Computed values

r2SCAN meta-GGA run on Ru2ZrGa (P4/mmm) finished: quadrupole coupling size (Zr) = 2.28 MHz, highest NQR line (Zr) = 0.683 MHz, field gradient Vzz (Ga) = 3.48 ×10²¹ V/m², field gradient's asymmetry (Ga) = 0.00, quadrupole coupling size (Ga) = 14.4 MHz, highest NQR line (Ga) = 7.19 MHz
r2SCAN meta-GGA run on Ca2NiCuN (P4/mmm) finished: quadrupole coupling size (Ni) = 12.0 MHz, highest NQR line (Ni) = 6.00 MHz, field gradient Vzz (Cu) = -1.87 ×10²¹ V/m², field gradient's asymmetry (Cu) = 0.00, quadrupole coupling size (Cu) = 9.94 MHz, highest NQR line (Cu) = 4.97 MHz
r2SCAN meta-GGA run on ZrCr2 (I4_1/amd) finished: quadrupole coupling size (Cr) = 9.18 MHz, highest NQR line (Cr) = 5.01 MHz
r2SCAN meta-GGA run on TaCoB4 (P6/mmm) finished: quadrupole coupling size (Co) = 49.1 MHz, highest NQR line (Co) = 10.5 MHz, field gradient Vzz (B) = 0.62 ×10²¹ V/m², field gradient's asymmetry (B) = 0.00, quadrupole coupling size (B) = 0.612 MHz, highest NQR line (B) = 0.306 MHz